Computed values

We ran r2SCAN+rVV10 on Cu2MgSiTe4 (space group Pc) and found that its crystallographic density Dx is 5.22 g/cc, its energy above the lowest-energy combination of other phases is 37 meV per atom and its E_coh per atom is 3.42 eV per atom.
When B₃Pt₄ (space group C2/c) is calculated with r2SCAN, the E_f is -0.18 eV per atom.
We ran r2SCAN on CsHf₅N₁₀Zr₄ (space group R3̄m) and found that its crystallographic density Dx is 9.89 g/cc, its energy above the lowest-energy combination of other phases is 38 meV per atom, its E_coh per atom is 6.95 eV per atom and its density of states at the Fermi level is 0.15 per eV per atom.
We ran r2SCAN+U on Ba₂NbNiO₆ (space group R3m) and found that its crystallographic density Dx is 6.52 g/cc, its energy above the lowest-energy combination of other phases is 23 meV per atom and its density of states at the Fermi level is 0.03 per eV per atom.
When the neutral tellurium vacancy in CsCuLa₂Se₃Te (space group Cmcm) is calculated with r2SCAN+rVV10, the change in net magnetic moment per vacancy is 0.40 μB.
We ran r2SCAN on Zr₈C₄N₄H (space group Imm2) (no spin) and found that its E_f is -1.34 eV per atom.
When Mg₃O₇Ti₂ (space group P1̄) is calculated with r2SCAN, the net spin moment is 0.00 Bohr magnetons per atom.
When Rb3MnRh2Sn4O14 (space group P-1) is calculated with HSE06, the calculated VBM–CBM gap is 3.23 eV.